crystal; space group; system; method; result
W2MnPtNi2; P4mm; +0.8% biaxial strain in the (100) plane; HSE06; "D(E) averaged from about 0.4 eV below to about 0.4 eV above EF 0.525 states/eV per atom; highest spin moment of any atom 3.985 μ_B"
La8Pt2Se2TeS3; C2/m; -0.75% equibiaxial strain in (100); r2SCAN+SOC; D(E) averaged from about 0.4 eV below to about 0.4 eV above EF 0.638 states/eV per atom